Formula; Space group; Case; Theory; Remark; Result
Mg2InBi; Pmmn; -; N12; doubtful; average DOS within approximately ±0.4 eV of the Fermi level 0.446 states/eV per atom
TiNb2Pt; No. 131; neutral niobium-on-titanium antisite defect (Nb_Ti), 32-atom supercell; HSE06 hybrid DFT; -; average DOS within approximately ±0.4 eV of the Fermi level 0.596 states/eV per atom
FePt3; No. 123; silver on the platinum site (Ag_Pt) (site 1 of 2), 1/24 substitution; r2SCAN meta-GGA; -; "average DOS within approximately ±0.4 eV of the Fermi level 0.685 states/eV per atom; total magnetic moment per cell 0.000 μ_B; largest local magnetic moment (spin contribution) 3.625 μ_B"
Nb10CuRh; No. 12; -; HSE06 hybrid DFT; -; "average DOS within approximately ±0.4 eV of the Fermi level 0.772 states/eV per atom; maximum zone-centre phonon frequency ω_max of the modelled cell 244.7 cm-1"
L12 TaRh3; Pm-3m; Al substituting for Rh, 3.7% Al; optB88-vdW; -; average DOS within approximately ±0.4 eV of the Fermi level 0.560 states/eV per atom
Pd4Pt4SiGe3; I4mm; -; DFT (PBEsol); -; "average DOS within approximately ±0.4 eV of the Fermi level 0.194 states/eV per atom; shear modulus (VRH average) 27.79 GPa; Young's modulus (Voigt–Reuss–Hill average) 79.46 GPa; maximum zone-centre phonon frequency ω_max of the modelled cell 406.1 cm-1; enthalpy of mixing ΔH_mix from the P4/nmm end members PdPtGe and PdPtSi 1.243 meV atom⁻¹; VRH Poisson's ratio 0.430"
LaIr2Zn2B; No. 123; neutral vacancy on the lanthanum sublattice (V_La), 24-atom supercell; HSEsol; -; average DOS within approximately ±0.4 eV of the Fermi level 0.310 states/eV per atom
InAu2Bi; No. 6; neutral vacancy on the bismuth sublattice (V_Bi), 24-atom supercell; DFT (PBEsol); -; average DOS within approximately ±0.4 eV of the Fermi level 0.387 states/eV per atom
Pd4Cu3Sn2; No. 12; neutral tin-on-copper antisite defect (Sn_Cu) (next to 8 Pd and 4 Sn), 36-atom supercell; r2SCAN+D3(BJ)-ATM; -; average DOS within approximately ±0.4 eV of the Fermi level 0.340 states/eV per atom
MgInAl; No. 107; neutral vacancy on the indium sublattice (V_In), 27-atom supercell; r2SCAN+D3(BJ); -; average DOS within approximately ±0.4 eV of the Fermi level 0.421 states/eV per atom
Sc4GeCBi; No. 11; antimony on the bismuth site (Sb_Bi), 1/4 substitution; HSE06 hybrid DFT; -; average DOS within approximately ±0.4 eV of the Fermi level 0.500 states/eV per atom
MoSi2-type Ti2Pd; No. 139; bismuth on the titanium site (Bi_Ti), Bi doping level: 25%; r2SCAN meta-GGA; -; average DOS within approximately ±0.4 eV of the Fermi level 0.878 states/eV per atom
Sc5SeS5; No. 2; -; DFT (PBEsol); -; average DOS within approximately ±0.4 eV of the Fermi level 0.371 states/eV per atom
La2Au3Zn4Ga; No. 115; indium on the zinc site (In_Zn) (site 1 of 3), 1/16 substitution; vdW-DF2; -; average DOS within approximately ±0.4 eV of the Fermi level 0.638 states/eV per atom
Ru3NiAl6; Amm2; -; r2SCAN-L; -; average DOS within approximately ±0.4 eV of the Fermi level 0.336 states/eV per atom
La2IrGe3; No. 191; potassium on the lanthanum site (K_La) (next to 12 Ge), 1/8 substitution; r2SCAN meta-GGA; -; average DOS within approximately ±0.4 eV of the Fermi level 0.423 states/eV per atom